DFT results

compound, space group, theory, C33 [GPa], C44 [GPa], direction-averaged Drude plasma frequency [eV], intraband plasma energy for polarisation parallel to the basal plane [eV], Drude ħω_p (c-axis component) [eV], "product of resistivity and electron mean free path, averaged over directions [10⁻¹⁶ Ω m²]"
tetragonal WGeSi, P4/nmm, r2SCAN, 460.9, 192.7, 2.647, 2.518, 2.888, 50.21